DFT (PBEsol) predicts that a neutral vacancy on the Ga sublattice (site 2 of 2) in VFe4Ga3 [#139] (32-atom host supercell, chemical potentials taken from the elemental phases) has an E_f of 2.77 eV.

mBEEF gives a neutral vacancy on the Se sublattice in Pd5SnSe [#123] (28-atom host supercell, chemical potentials taken from the elemental phases) (remark: doubtful: it includes the strain energy of another functional's geometry) an E_f of 1.47 eV.

r2SCAN meta-GGA predicts that a neutral vacancy on the Cs sublattice in Cs2RhF4Cl2 [#139] (36-atom host supercell, chemical potentials taken from the elemental phases) has an E_f of 5.61 eV.

DFT-LDA gives a neutral vacancy on the Hg sublattice (site 1 of 4) in Hg7STe6 [#119] (28-atom host supercell, chemical potentials taken from the elemental phases) an E_f of 1.51 eV.

MACE-MPA-0 (machine-learned potential) gives a neutral Al vacancy (13-fold site) in YMn2Al5 [I4/mmm] (32-atom cell, from the pure elements) an E_f of 2.12 eV.

r2SCAN meta-GGA gives neutral antisite Ru on the Pd sublattice (5-fold site) in La2Pd3RuGe4 [#115] (30-atom host supercell, chemical potentials taken from the elemental phases) an E_f of 0.79 eV.

HSE06 hybrid DFT predicts that a neutral vacancy on the Ca sublattice in Na3Ca2TaO6 [#70] (24-atom host supercell, chemical potentials taken from the elemental phases) (remark: doubtful: it includes the strain energy of another functional's geometry) has an E_f of 9.24 eV.

r2SCAN meta-GGA predicts that a neutral Si-on-Ga antisite (4-fold site) in BaGa3Si [I4mm] (45-atom cell, from the pure elements) has an E_f of 0.71 eV.

r2SCAN meta-GGA predicts that a neutral vacancy on the Zn sublattice in Zn3InAlSe6 [#146] (33-atom host supercell, chemical potentials taken from the elemental phases) has an E_f of 2.60 eV.

PBEsol+D3(BJ) gives a neutral vacancy on the S sublattice in Ag2ZnSnS2Te2 [#42] (32-atom host supercell, chemical potentials taken from the elemental phases) (remark: doubtful: it includes the strain energy of another functional's geometry) an E_f of 2.36 eV.

r2SCAN+rVV10 gives a neutral vacancy on the B sublattice in YPdBC [#129] (32-atom host supercell, chemical potentials taken from the elemental phases) an E_f of 2.58 eV.

r2SCAN+rVV10 predicts that a neutral Bi-on-Na antisite in CsNa2Bi [R-3m] (32-atom cell, from the pure elements) (remark: doubtful: it includes the strain energy of another functional's geometry) has an E_f of 0.87 eV.

PBEsol+D3(BJ) gives a neutral vacancy on the Hg sublattice (site 2 of 3) in ordered Hg0.6Zn0.4Se0.2Te0.8 [#44] (30-atom host supercell, chemical potentials taken from the elemental phases) (remark: doubtful: it includes the strain energy of another functional's geometry) an E_f of 2.40 eV.

r2SCAN meta-GGA predicts that neutral antisite Ca on the Al sublattice (next to 5 Al, 2 Ca and 5 Ni) in CaNi5Al7 [#44] (26-atom host supercell, chemical potentials taken from the elemental phases) has an E_f of 2.76 eV.

PET-OMat-S (machine-learned potential) predicts that a neutral vacancy on the Y sublattice in MgY3N [#221] (40-atom host supercell, chemical potentials taken from the elemental phases) has an E_f of 2.07 eV.

DFT (PBEsol) predicts that neutral antisite Ti on the Ga sublattice in Ti5InGa2 [#140] (32-atom host supercell, chemical potentials taken from the elemental phases) has an E_f of 1.24 eV.